{"compound": "aluminum arsenide (AlAs)", "space_group": "F-43m", "system": "primary As recoil, struck atom bonded to 4 Al, 144 atoms per cell, 0 K, momentum transfer along [0.17 -1 0.01], 48° off the direction to a bonded atom, Al lying 4.4 Å downrange at a lateral offset of 1.6 Å", "method": "RPBE molecular dynamics", "remark": "not checked against measurements", "threshold displacement energy for any permanent damage [eV]": 13.7}